* In-Ga-Zn oxide (amorphous, 2:1:3 metal atomic ratio), O atom (bonded to 1 In, 1 Ga and 2 Zn; 3.87 Å from the defect) at interstitial H (charge -1; as a hydroxyl; nearest metals Zn at 2.4 Å, Ga at 2.4 Å, In at 2.6 Å, In at 2.8 Å and Zn at 3.0 Å): HSE06 on r2SCAN geometries (remark: such values missed their lab check; a learned potential made the glass; metals trap two of the electrons, and in HSE06 such forms are almost never as stable as charge +1) ¹⁷O QCC (C_Q) -2.18 MHz
* cubic ordered Mg0.25Zn0.75Se (P-43m), substitutional As impurity at the Se site (As_Se), ordered alloy, chemical potentials referenced to the elemental phases: r2SCAN with HSE06 band edges (remark: not checked against measurements) midgap formation energy 2.10 eV, most stable charge state with the Fermi level at midgap -1 e
* amorphous InGaZnO4 (cooled at 3 K/ps), O atom (bonded to 1 In and 3 Zn; 3.78 Å from the defect) at interstitial H (charge -1; as a hydroxyl; nearest metals Ga at 2.3 Å, Zn at 2.4 Å, Zn at 2.5 Å, Zn at 2.6 Å and In at 2.6 Å): LAK on r2SCAN geometries (remark: such values missed their lab check; a learned potential made the glass; it may ionize in a larger cell; metals trap two of the electrons, and in HSE06 such forms are almost never as stable as charge +1) ¹⁷O QCC (C_Q) 2.17 MHz
* MFM capacitor at 0 V (ferroelectric: Pca21 Hf0.5Zr0.5O2 (111), both electrodes: Ir (111)), 6 cation planes thick, ordered alloy, fcc Ir strained to fit the film, abrupt single-domain model, polarization counted from cubic fluorite, with 1/2 F added for each outermost cation at its top interface, polarized away from the top interface: LDA on r2SCAN+rVV10 geometries (remark: not checked against measurements; includes any change in the interface's reconstruction) energy change from the stoichiometric interface (relative to F2 at 0 K, uncorrected) -2.68 eV per F added
* rearranged form of amorphous SiO2 with F, one impact of a neutral 25 eV Xe atom, incident along the normal, aimed at a point 0.1 Å from the highest Si atom, on a line that passes 0.89 Å from F 0.8 Å above the top and 0.10 Å from Si 0.4 Å below the top, slab at 0 K, depths below the host's highest atom, negative above it: r2SCAN molecular dynamics (remark: one trajectory, not a mean; a learned potential made the glass) distance of the incident particle from the nearest target atom 1.3 fs into the simulation 3.63 angstrom, distance of the incident particle from the nearest target atom 11.6 fs into the simulation 3.03 angstrom, distance of the incident particle from the nearest target atom 22.4 fs into the simulation 2.44 angstrom, distance of the incident particle from the nearest target atom 33.6 fs into the simulation 2.08 angstrom, distance of the incident particle from the nearest target atom 46.3 fs into the simulation 2.37 angstrom, distance of the incident particle from the nearest target atom 62.8 fs into the simulation 2.03 angstrom
* amorphous In-Ga-Zn oxide (In:Ga:Zn = 1:4:1), Ga atom (neighbours O at 1.86, 1.87, 1.90, 2.00 and 2.00 Å; nearest metal Zn at 3.09 Å; 4.56 Å from the defect) at an O vacancy holding one H (charge 0; as H on metal; the missing O was bonded to 2 Ga; nearest metals Ga at 1.7 Å, Ga at 2.1 Å, Ga at 2.7 Å, Zn at 2.8 Å and Zn at 3.1 Å): HSE06 on r2SCAN geometries (remark: not checked against measurements; a learned potential made the glass; it may ionize in a larger cell; this method's Ga and In couplings were 30 to 70% too small in two measured radicals; the isotropic part lacks core polarization; this form is never the stable one in HSE06) Ga-69 isotropic HFCC 37.3 MHz, ⁶⁹Ga principal HFCC (smallest in magnitude) 35.9 MHz, ⁶⁹Ga HFC tensor principal value of intermediate magnitude 36.3 MHz, ⁶⁹Ga hyperfine coupling Azz (largest-magnitude principal value) 39.6 MHz
* In-Ga-Zn oxide (amorphous, 3:2:1 metal atomic ratio), O atom (bonded to 1 In and 2 Ga; 3.08 Å from the defect) at an O vacancy holding two H (charge +2; as one H on metal and a hydroxyl; the missing O was bonded to 1 In, 1 Ga and 1 Zn; nearest metals Zn at 1.9 Å, Ga at 1.9 Å, In at 2.3 Å, Ga at 3.3 Å and In at 3.7 Å): DFT (r2SCAN) (remark: not checked against measurements; a learned potential made the glass; without the cell's charged background, about 0.2 eV higher per unit of positive charge; with the core hole its sign may differ) initial-state O 1s core-level shift (CLS) from the mean O binding energy in the defect-free film 0.53 eV, ΔEB(O 1s, initial state) with respect to the same site in the defect-free cell 0.01 eV
* adsorbate-free Ru(0001), band of the skeletal bend at C bonded to Ni and O (mixed with the skeletal bend at Ni bonded to three C and three Ru; 2 modes per cell) at the reacting site after the step Ni(CO)4 → Ni(CO)3* + CO*, cell covering 1.0 square nanometres: rev-vdW-DF2 (remark: such values missed their lab check in r2SCAN+rVV10; the product may have lower forms) harmonic vibrational frequency (intensity-weighted average) 359 cm⁻¹